Simulation summary

[G0W0@r²SCAN] Ca3MgTeSe3 (P4/mmm), start: r²SCAN: minimum direct band gap E_g (G0W0 on r2SCAN) = 3.76 eV, minimum direct gap minus fundamental gap from G0W0 on top of r2SCAN = 0.54 eV
[G0W0@r²SCAN] Ca₂BiI (No. 166), start: r²SCAN: minimum direct band gap E_g (G0W0 on r2SCAN) = 1.98 eV, minimum direct gap minus fundamental gap from G0W0 on top of r2SCAN = 0.00 eV